Calculated properties

When 3L MoS2 (AbA/CaC/AcA) (stacking sequence read from the bottom up, capital letters denote anions) is calculated with optB86b-vdW (remark: not checked against measurements), the valence band edge Ev relative to the vacuum above the top surface is -5.561 eV and the vacuum-aligned CBM (top-side vacuum reference) is -4.467 eV. We ran rev-vdW-DF2 with spin-orbit coupling on a 5-layer stack of WSe2 in AbA BcB CbC BaB AbA stacking (stacking sequence read from the bottom up, capital letters denote anions) (remark: not checked against measurements) and found that its valence-band maximum (VBM) at Γ vs. vacuum above the slab is -5.067 eV, its share of the VBM partial charge density in layer 1 from the bottom is 2 %, its share of the VBM partial charge density in layer 2 from the bottom is 13 %, its share of the VBM partial charge density in layer 3 from the bottom is 33 %, its share of the VBM partial charge density in layer 4 from the bottom is 41 % and its share of the VBM partial charge density in layer 5 from the bottom is 12 %. When a 4-layer stack of BN in Ab Ca Ab Bc stacking (stacking sequence read from the bottom up, capital letters denote anions) is calculated with LDA (remark: not checked against measurements), the valence band edge Ev relative to the vacuum above the top surface is -5.886 eV and the vacuum-aligned CBM (top-side vacuum reference) is -1.780 eV. We ran optB86b-vdW on a parallel bilayer of PtSe2 on HfS2 in AbC AbC stacking (sites lettered from the bottom, anions in capitals, strained to a common lattice) (remark: not checked against measurements) and found that its valence band edge Ev relative to the vacuum above the top surface is -5.717 eV and its vacuum-aligned CBM (top-side vacuum reference) is -5.291 eV.